Relaxed structures from a DFT study of In on Ga's site at the Ga core of the 90° Shockley partial in GaP (F-43m)

They can include metastable forms and reference structures, such as a clean host or a free molecule. Learned potentials proposed many of the starting structures, and made any amorphous part.

The defect in the dipole's cell (Ga287InP288, charge +3, net moment 1 μB), relaxed in r2SCAN:
576
Lattice="18.8726 -18.9398 0.0166 21.1277 18.9398 -0.0294 0 0 15.4207" pbc="T T T"
P 10.558 -9.877 0.015
P 17.275 -9.855 0.008
Ga 19.505 -9.072 0.007
P 19.538 -6.707 0.013
P 26.156 -6.714 0.01
Ga 28.372 -5.954 0.028
Ga 8.263 -5.927 0.01
Ga 15.082 -5.901 0.003
Ga 21.768 -5.919 0.009
P 8.185 -3.559 0.005
P 21.886 -3.554 0.011
P 28.434 -3.59 0.022
Ga 17.471 -2.76 0.008
Ga 24.119 -2.758 0.001
P 17.795 -0.405 0.028
Ga 20.049 0.407 -0.002
P 34.089 2.712 -0.003
P 20.337 2.759 0.011
P 13.849 2.916 0.039
Ga 16.044 3.639 0.034
Ga 22.583 3.559 0.002
P 29.434 5.85 0.032
P 22.685 5.917 0.004
P 16.09 5.973 0.026
Ga 18.299 6.737 0.012
Ga 24.927 6.691 0.004
Ga 31.68 6.669 -0.005
Ga 11.687 6.757 0.008
P 11.673 9.082 0.005
P 18.303 9.085 0.01
P 24.955 9.058 -0.003
Ga 13.886 9.837 0.04
Ga 27.191 9.839 0.006
Ga 20.513 9.871 -0.002
P 20.465 12.23 -0.011
P 27.161 12.212 -0.013
Ga 16.052 12.956 -0.003
Ga 22.679 13.014 -0.017
Ga 29.419 3.463 0.088
P 13.852 12.177 0.076
Ga 30.656 -2.889 0.226
Ga 13.389 0.638 0.316
P 31.262 -0.598 0.746
Ga 11.175 0.635 1.401
P 33.33 -0.597 1.634
P 11.765 -3.447 1.824
P 16.338 -16.168 1.921
Ga 18.555 -15.369 1.92
P 18.435 -13.012 1.927
P 25.054 -12.983 1.912
Ga 13.915 -12.256 1.933
Ga 20.65 -12.224 1.923
P 13.906 -9.866 1.93
P 20.613 -9.865 1.93
P 27.22 -9.846 1.926
Ga 9.439 -9.061 1.947
Ga 16.15 -9.069 1.936
Ga 22.826 -9.073 1.931
Ga 29.439 -9.119 1.943
P 29.428 -6.791 1.945
P 9.449 -6.663 1.932
P 16.182 -6.69 1.943
P 22.852 -6.715 1.935
Ga 18.433 -5.916 1.94
Ga 25.067 -5.936 1.934
Ga 11.703 -5.846 1.889
P 25.158 -3.576 1.93
P 4.821 -3.549 1.93
P 18.55 -3.547 1.947
Ga 33.748 -2.918 1.931
Ga 20.806 -2.753 1.933
Ga 27.373 -2.823 1.942
Ga 14.111 -2.712 1.928
P 27.7 -0.466 1.871
P 21.125 -0.399 1.919
Ga 4.435 0.408 1.923
Ga 23.398 0.402 1.864
Ga 37.77 0.414 1.869
P 4.092 2.761 1.902
P 23.697 2.752 1.918
P 10.581 2.872 1.864
Ga 32.844 3.426 1.926
Ga 25.981 3.513 1.922
Ga 6.253 3.616 1.87
Ga 19.274 3.563 1.945
Ga 12.743 3.72 1.931
P 32.798 5.828 1.914
P 19.368 5.921 1.939
P 26.056 5.886 1.925
P 12.779 6.033 1.946
Ga 21.59 6.715 1.933
Ga 8.37 6.764 1.889
P 28.334 9.047 1.934
P 21.615 9.077 1.927
Ga 17.198 9.858 1.939
Ga 23.841 9.862 1.923
P 17.151 12.208 1.933
P 23.808 12.229 1.912
Ga 19.349 13.006 1.918
Ga 26.036 13.02 1.914
P 19.236 15.365 1.899
Ga 21.428 16.168 1.89
P 21.136 18.532 1.862
Ga 31.625 -6.043 2.047
Ga 7.052 -2.735 1.953
P 6.742 -0.364 2.001
P 14.606 -0.387 2.031
Ga 16.817 0.41 1.99
P 17.054 2.767 1.955
Ga 14.999 6.745 1.952
Ga 28.312 6.655 1.963
P 14.992 9.079 1.961
P 30.495 2.647 2.065
P 31.583 -3.708 2.176
Ga 29.855 0.361 2.377
P 11.238 -0.36 3.582
P 36.605 -0.412 3.736
Ga 26.591 0.379 3.75
Ga 34.305 0.387 3.703
P 19.662 -16.175 3.848
Ga 21.86 -15.371 3.846
P 12.809 -6.645 3.844
P 8.34 -3.407 3.849
Ga 3.631 -2.781 3.844
Ga 10.703 -2.686 3.79
P 3.311 -0.418 3.81
P 24.379 -0.414 3.829
Ga 1.074 0.405 3.809
P 34.061 2.735 3.83
P 13.75 2.782 3.838
P 7.324 2.903 3.825
Ga 36.309 3.554 3.814
Ga 9.507 3.706 3.785
P 9.476 6.027 3.813
P 24.974 9.076 3.846
P 20.456 12.215 3.844
P 27.211 12.265 3.837
Ga 22.669 13.002 3.836
P 22.551 15.364 3.819
Ga 18.123 16.172 3.816
P 15.073 -13.021 3.856
P 21.751 -13.019 3.852
Ga 17.305 -12.226 3.854
Ga 23.949 -12.224 3.85
P 10.561 -9.887 3.867
P 17.274 -9.859 3.86
P 23.91 -9.876 3.858
Ga 19.505 -9.076 3.859
Ga 26.112 -9.101 3.857
Ga 12.791 -9.043 3.856
P 26.112 -6.766 3.863
P 19.537 -6.711 3.865
Ga 28.331 -6.081 3.87
Ga 15.073 -5.882 3.876
Ga 21.765 -5.921 3.862
Ga 8.327 -5.828 3.859
P 28.322 -3.764 3.857
P 21.876 -3.559 3.861
P 34.839 -3.615 3.874
P 15.167 -3.506 3.895
Ga 24.106 -2.771 3.854
Ga 17.462 -2.743 3.881
P 17.811 -0.393 3.939
Ga 13.498 0.417 3.938
Ga 20.076 0.404 3.881
P 27.075 2.706 3.874
P 20.353 2.758 3.865
Ga 15.969 3.563 3.872
Ga 22.598 3.554 3.851
P 29.429 5.845 3.916
P 16.052 5.918 3.874
P 22.698 5.918 3.854
Ga 18.269 6.703 3.864
Ga 24.94 6.701 3.851
Ga 31.682 6.657 3.851
Ga 11.682 6.776 3.868
P 11.668 9.101 3.869
P 18.288 9.058 3.861
Ga 13.891 9.822 3.895
Ga 20.5 9.855 3.854
Ga 27.215 9.874 3.853
P 13.868 12.152 3.931
Ga 16.05 12.969 3.866
Ga 7.644 0.601 3.957
Ga 29.404 3.457 3.984
Ga 30.438 -2.918 4.106
P 29.87 -0.613 4.649
Ga 10.074 0.63 5.316
P 27.795 -0.608 5.517
Ga 7.02 -2.758 5.746
P 33.426 -0.464 5.681
P 6.539 -0.414 5.735
Ga 4.315 0.41 5.745
Ga 37.724 0.403 5.678
P 10.533 2.882 5.71
P 19.228 15.368 5.748
Ga 21.419 16.169 5.74
P 21.112 18.534 5.693
P 16.312 -16.176 5.773
Ga 18.536 -15.377 5.775
P 18.424 -13.017 5.784
P 25.051 -12.98 5.788
Ga 13.949 -12.217 5.788
Ga 20.642 -12.23 5.784
P 20.605 -9.87 5.789
P 13.923 -9.84 5.784
P 27.221 -9.845 5.785
Ga 9.439 -9.066 5.792
Ga 16.163 -9.06 5.79
Ga 22.818 -9.081 5.786
Ga 29.434 -9.099 5.812
P 29.428 -6.768 5.818
P 9.446 -6.669 5.784
P 16.194 -6.69 5.796
P 22.84 -6.726 5.791
Ga 25.055 -5.963 5.792
Ga 18.442 -5.916 5.795
Ga 11.694 -5.843 5.786
P 4.796 -3.573 5.765
P 18.56 -3.553 5.801
P 25.124 -3.611 5.79
P 11.741 -3.44 5.788
Ga 27.335 -2.914 5.768
Ga 20.814 -2.758 5.794
Ga 33.731 -2.827 5.786
Ga 14.061 -2.687 5.839
P 21.135 -0.405 5.804
Ga 23.374 0.411 5.777
P 4.081 2.768 5.758
P 17.028 2.76 5.8
P 23.681 2.76 5.786
Ga 25.949 3.54 5.777
Ga 32.929 3.535 5.798
Ga 6.249 3.619 5.781
Ga 12.755 3.616 5.767
Ga 19.262 3.551 5.787
P 19.361 5.912 5.789
P 26.045 5.904 5.785
P 32.849 5.9 5.776
P 12.76 5.957 5.781
Ga 14.976 6.715 5.801
Ga 21.587 6.704 5.78
Ga 28.299 6.679 5.817
Ga 8.371 6.76 5.752
P 14.982 9.056 5.818
P 21.611 9.066 5.778
P 28.328 9.06 5.787
Ga 17.191 9.837 5.787
Ga 23.838 9.848 5.773
P 17.152 12.186 5.782
P 23.799 12.214 5.762
Ga 19.344 13.006 5.767
Ga 26.025 13 5.758
Ga 31.634 -6.033 5.87
Ga 16.668 0.414 5.854
P 30.692 2.698 5.923
P 31.602 -3.695 5.951
P 14.354 -0.328 5.98
Ga 31.287 0.406 6.226
P 9.756 -0.391 7.417
Ga 10.391 -2.705 7.626
P 24.536 -0.413 7.641
P 36.749 -0.421 7.644
Ga 26.846 0.383 7.587
Ga 34.54 0.371 7.563
Ga 9.484 3.673 7.646
P 19.656 -16.177 7.702
Ga 21.858 -15.375 7.707
P 15.077 -13.014 7.716
P 21.758 -13.017 7.71
Ga 17.308 -12.222 7.717
Ga 23.951 -12.195 7.711
P 10.558 -9.877 7.725
P 17.275 -9.855 7.72
P 23.925 -9.846 7.715
Ga 12.793 -9.053 7.717
Ga 19.505 -9.073 7.719
Ga 26.137 -9.067 7.715
P 12.82 -6.662 7.708
P 19.538 -6.707 7.725
P 26.156 -6.716 7.722
Ga 28.371 -5.954 7.738
Ga 8.258 -5.933 7.706
Ga 15.082 -5.899 7.727
Ga 21.768 -5.919 7.721
P 8.175 -3.568 7.683
P 21.887 -3.554 7.722
P 28.434 -3.59 7.731
P 34.832 -3.641 7.7
P 15.186 -3.527 7.741
Ga 3.634 -2.783 7.693
Ga 17.472 -2.759 7.734
Ga 24.119 -2.758 7.712
P 3.295 -0.419 7.686
P 17.798 -0.405 7.739
Ga 1.043 0.398 7.672
Ga 7.556 0.399 7.651
Ga 20.049 0.405 7.715
P 27.113 2.726 7.678
P 34.089 2.711 7.708
P 7.347 2.771 7.677
P 20.336 2.757 7.718
P 13.824 2.891 7.718
Ga 16.024 3.621 7.723
Ga 22.582 3.557 7.711
Ga 36.314 3.562 7.689
P 22.684 5.915 7.712
P 29.434 5.85 7.74
P 9.467 5.998 7.674
P 16.079 5.958 7.727
Ga 11.678 6.746 7.699
Ga 18.29 6.727 7.716
Ga 24.926 6.689 7.713
Ga 31.681 6.669 7.705
P 11.67 9.074 7.708
P 18.296 9.077 7.717
P 24.953 9.054 7.706
Ga 13.882 9.832 7.743
Ga 27.189 9.834 7.713
Ga 20.507 9.863 7.704
P 20.457 12.223 7.696
P 27.156 12.206 7.692
Ga 16.05 12.953 7.704
Ga 22.67 13.005 7.687
P 22.552 15.367 7.669
Ga 18.124 16.151 7.681
Ga 29.42 3.463 7.797
P 13.851 12.173 7.784
Ga 30.657 -2.889 7.936
Ga 13.371 0.606 7.976
P 31.264 -0.598 8.457
Ga 11.126 0.642 9.013
P 33.332 -0.598 9.345
P 6.583 -0.472 9.547
P 10.587 2.886 9.54
P 16.336 -16.171 9.634
Ga 18.552 -15.371 9.636
P 18.435 -13.014 9.639
P 25.056 -12.993 9.626
Ga 13.915 -12.259 9.645
Ga 20.65 -12.226 9.639
P 13.907 -9.869 9.644
P 20.614 -9.866 9.643
P 27.223 -9.856 9.64
Ga 16.151 -9.073 9.649
Ga 22.827 -9.073 9.644
Ga 29.44 -9.122 9.648
P 9.436 -6.666 9.638
P 22.853 -6.716 9.646
Ga 25.069 -5.937 9.646
Ga 11.68 -5.814 9.607
P 4.77 -3.594 9.63
P 25.16 -3.577 9.64
P 11.701 -3.39 9.561
Ga 33.749 -2.919 9.642
Ga 6.992 -2.812 9.609
Ga 20.811 -2.754 9.647
P 27.701 -0.466 9.581
P 21.129 -0.4 9.632
Ga 4.357 0.397 9.617
Ga 23.402 0.401 9.576
Ga 37.768 0.411 9.586
P 4.095 2.757 9.616
P 23.697 2.751 9.628
Ga 32.844 3.425 9.637
Ga 25.981 3.512 9.631
Ga 6.266 3.602 9.59
Ga 19.273 3.563 9.648
Ga 12.74 3.739 9.585
P 32.797 5.828 9.625
P 19.363 5.919 9.645
P 26.054 5.883 9.635
P 12.78 6.046 9.645
Ga 21.586 6.708 9.64
Ga 8.374 6.751 9.605
Ga 15.002 6.752 9.649
P 28.33 9.042 9.642
P 21.606 9.068 9.635
Ga 23.831 9.845 9.631
Ga 17.199 9.86 9.645
P 17.151 12.209 9.642
P 23.787 12.208 9.619
Ga 19.349 13.006 9.626
Ga 26.01 12.984 9.618
P 19.235 15.364 9.609
Ga 21.426 16.165 9.6
P 21.132 18.53 9.586
Ga 9.436 -9.064 9.653
P 29.429 -6.794 9.653
P 16.185 -6.696 9.659
Ga 18.435 -5.919 9.654
P 18.556 -3.55 9.663
Ga 27.374 -2.823 9.652
Ga 14.068 -2.726 9.664
P 14.577 -0.386 9.729
Ga 16.825 0.416 9.695
P 17.046 2.773 9.656
Ga 28.312 6.652 9.671
P 14.993 9.084 9.666
Ga 31.626 -6.045 9.755
P 30.495 2.647 9.776
P 31.584 -3.71 9.886
Ga 29.857 0.361 10.087
P 10.45 -0.334 11.237
Ga 34.306 0.386 11.417
P 12.8 -6.638 11.548
Ga 10.503 -2.711 11.504
P 3.318 -0.426 11.542
P 24.383 -0.414 11.539
P 36.608 -0.412 11.454
Ga 1.081 0.4 11.535
In 7.886 0.425 11.479
Ga 26.594 0.379 11.46
P 34.06 2.734 11.542
P 7.383 2.9 11.528
P 13.774 2.917 11.549
Ga 36.308 3.551 11.526
Ga 9.548 3.698 11.48
P 9.501 6.02 11.531
P 27.175 12.226 11.546
Ga 22.667 12.999 11.547
P 22.547 15.361 11.531
Ga 18.126 16.172 11.529
P 19.666 -16.179 11.561
Ga 21.866 -15.379 11.56
P 15.073 -13.025 11.567
P 21.755 -13.025 11.565
Ga 17.306 -12.231 11.566
Ga 23.953 -12.228 11.562
P 10.556 -9.885 11.578
P 17.277 -9.865 11.571
P 23.912 -9.88 11.569
Ga 19.507 -9.079 11.57
Ga 26.115 -9.105 11.568
Ga 12.785 -9.041 11.563
P 26.114 -6.769 11.574
P 19.541 -6.715 11.575
Ga 28.333 -6.083 11.58
Ga 8.28 -5.887 11.566
Ga 15.069 -5.89 11.586
Ga 21.768 -5.922 11.572
P 28.324 -3.766 11.567
P 21.883 -3.561 11.572
P 34.842 -3.613 11.585
P 8.224 -3.496 11.552
P 15.162 -3.509 11.604
Ga 3.627 -2.792 11.558
Ga 24.111 -2.77 11.564
Ga 17.462 -2.747 11.591
P 17.805 -0.393 11.647
Ga 20.079 0.406 11.59
P 27.075 2.706 11.584
P 20.348 2.758 11.573
Ga 16.025 3.623 11.578
Ga 22.596 3.55 11.56
P 29.427 5.845 11.626
P 22.692 5.913 11.563
P 16.067 5.961 11.583
Ga 18.287 6.722 11.573
Ga 24.934 6.69 11.561
Ga 31.68 6.658 11.561
Ga 11.695 6.79 11.573
P 11.674 9.111 11.577
P 18.293 9.071 11.571
P 24.961 9.06 11.556
Ga 13.897 9.828 11.604
Ga 27.198 9.847 11.563
Ga 20.504 9.859 11.564
P 13.871 12.157 11.641
P 20.455 12.218 11.555
Ga 16.053 12.973 11.577
Ga 13.839 0.622 11.653
Ga 29.404 3.457 11.694
Ga 30.44 -2.919 11.816
P 29.871 -0.614 12.359
P 27.796 -0.608 13.227
Ga 10.585 0.629 13.326
P 33.424 -0.465 13.392
Ga 4.394 0.396 13.45
Ga 37.733 0.403 13.396
P 10.598 2.924 13.446
P 21.126 18.535 13.42
P 16.315 -16.176 13.485
Ga 18.539 -15.38 13.486
P 18.426 -13.02 13.495
P 25.062 -12.99 13.493
Ga 13.948 -12.22 13.495
Ga 20.643 -12.232 13.493
P 20.607 -9.872 13.5
P 13.922 -9.843 13.487
P 27.226 -9.85 13.496
Ga 9.434 -9.069 13.506
Ga 16.164 -9.065 13.497
Ga 22.819 -9.082 13.495
Ga 29.438 -9.099 13.524
P 29.429 -6.769 13.529
P 9.431 -6.672 13.496
P 16.197 -6.696 13.5
P 22.842 -6.727 13.502
Ga 25.056 -5.962 13.501
Ga 18.444 -5.92 13.502
Ga 11.677 -5.838 13.482
P 4.784 -3.587 13.485
P 18.566 -3.556 13.505
P 25.126 -3.61 13.5
P 11.694 -3.423 13.458
Ga 27.336 -2.915 13.478
Ga 7.003 -2.79 13.496
Ga 20.818 -2.758 13.502
Ga 33.732 -2.827 13.498
Ga 14.027 -2.698 13.522
P 6.628 -0.441 13.507
P 21.136 -0.405 13.512
Ga 23.376 0.412 13.486
P 4.109 2.757 13.462
P 17.03 2.779 13.514
P 23.679 2.76 13.497
Ga 25.948 3.539 13.488
Ga 32.927 3.535 13.509
Ga 6.277 3.604 13.474
Ga 19.272 3.558 13.5
Ga 12.807 3.687 13.532
P 19.363 5.918 13.501
P 26.043 5.902 13.496
P 32.847 5.901 13.486
P 12.779 6.009 13.5
Ga 14.999 6.742 13.522
Ga 21.589 6.705 13.492
Ga 28.297 6.676 13.53
Ga 8.38 6.754 13.463
P 14.991 9.077 13.531
P 21.61 9.066 13.49
P 28.324 9.056 13.499
Ga 17.201 9.849 13.501
Ga 23.836 9.844 13.485
P 17.158 12.195 13.495
P 23.794 12.209 13.475
Ga 19.35 13.012 13.481
Ga 26.018 12.988 13.473
P 19.234 15.373 13.462
Ga 21.428 16.171 13.458
Ga 31.636 -6.033 13.581
Ga 16.69 0.433 13.566
P 30.691 2.698 13.634
P 31.603 -3.696 13.662
P 14.306 -0.319 13.698
Ga 31.286 0.406 13.937
P 9.833 -0.418 15.239
Ga 26.846 0.383 15.297
Ga 34.539 0.372 15.273
P 19.667 -16.177 15.41
Ga 21.869 -15.38 15.405
P 15.077 -13.013 15.425
P 21.762 -13.02 15.416
Ga 17.308 -12.222 15.425
Ga 23.954 -12.196 15.412
P 23.927 -9.847 15.422
Ga 12.794 -9.058 15.417
Ga 26.137 -9.064 15.421
P 12.822 -6.669 15.396
P 34.833 -3.639 15.412
P 15.187 -3.527 15.417
Ga 3.653 -2.772 15.417
Ga 10.421 -2.751 15.358
P 3.361 -0.405 15.404
P 24.535 -0.412 15.351
P 36.746 -0.421 15.354
Ga 1.086 0.401 15.388
Ga 7.619 0.429 15.414
P 27.112 2.726 15.389
P 7.369 2.788 15.388
Ga 36.314 3.563 15.399
Ga 9.51 3.678 15.396
P 9.479 6.002 15.388
P 22.567 15.377 15.387
Ga 18.125 16.153 15.393
